DFT results

cubic BAs in F-43m, Ni on B's site, charge +1, no free-carrier scattering, 1e20 defects/cm³ | PBEsol (partly with r²SCAN force constants) + T-matrix and Boltzmann transport (remark: the same calculation in r2SCAN missed its lab check on dopants that give free carriers; rough, as its electronic state depends on the k-points; the force constants are rough; sensitive to a small gap between the defect's levels) | avg. phonon-defect relaxation rate 1/τ_def (f = 1.5 THz) 6.3 ns⁻¹ | avg. phonon-defect relaxation rate 1/τ_def (f = 2 THz) 40 ns⁻¹ | avg. phonon-defect relaxation rate 1/τ_def (f = 3 THz) 210 ns⁻¹ | avg. phonon-defect relaxation rate 1/τ_def (f = 4 THz) 140 ns⁻¹ | avg. phonon-defect relaxation rate 1/τ_def (f = 6 THz) 72 ns⁻¹ | avg. phonon-defect relaxation rate 1/τ_def (f = 8 THz) 74 ns⁻¹
HF2⁻ attack on a GeH2(SiH3)-SiH3 cluster representing SiGe with Ge–Si bond rupture in aqueous medium, explicit solvation by 4 extra waters, 1 molar etchant, direct channel, not via an adduct | PBE0-D3(BJ)/SMD//B3LYP-D4 (remark: this method missed its lab check; ωB97M-V's barriers for Ge and SiGe are far above those from measured etch rates) | ΔG‡(25 °C, largest rise from reactants or any earlier minimum) 157.2 kJ mol⁻¹ | log10 k (Eyring, per bond, k in s⁻¹, 25 °C, 1 M etchant) -14.7
zinc-blende gallium monoarsenide in F-43m, substitutional selenium on the arsenic site paired with substitutional beryllium on the gallium site, charge 0, C3v symmetry, local vibrational mode: the highest of 2, 2-fold degenerate | DFT-r2SCAN | mode frequency (harmonic) 487 cm^-1 | harmonic wavenumber for a supercell of 64 lattice sites with single-k-point sampling 487 cm^-1
monoclinic HfO2(001) between Ti3AlC(001) electrodes, Y on Hf's site (2.9 Å into the monoclinic HfO2(001) from the electrode's outer plane; nearest its centre are Y at 0.0 Å, O at 2.2 Å and O at 2.2 Å) in a stack | PBEsol on r²SCAN geometries (remark: atoms' shifts narrowly missed their lab check; one small model of the interface; the stack's own moments are left out) | initial-state contribution to the defect-induced O 1s binding-energy shift of an atom 3.8 Å from the defect's center 0.01 eV | initial-state contribution to the defect-induced Ti 2p binding-energy shift of an atom 3.8 Å from the defect's center 0.07 eV